Q: What does r²SCAN give for Ba7Ga(BO3)6 [R-3]?
A: The mean Bader charge on barium atoms is 1.63 e, the mean Bader charge on gallium atoms is 2.06 e, the mean Bader charge on boron atoms is 2.39 e and the mean Bader charge on oxygen atoms is -1.55 e.

Q: What does r²SCAN+rVV10 give for tetragonal KAc5Se8 [I-4, #82]?
A: The mean Bader charge on potassium atoms is 0.78 e, the mean Bader charge on actinium atoms is 1.99 e and the mean Bader charge on selenium atoms is -1.34 e.

Q: What does r²SCAN+rVV10 give for monoclinic C18H8S6 [P21/c, #14]?
A: The mean Bader charge on carbon atoms is -0.12 e, the mean Bader charge on hydrogen atoms is 0.08 e and the mean Bader charge on sulfur atoms is 0.25 e.

Task: estimate the r²SCAN result for LaNbSi [P4/nmm].
Answer: mean Bader charge on lanthanum atoms 1.13 e, mean Bader charge on niobium atoms 0.53 e and mean Bader charge on silicon atoms -1.67 e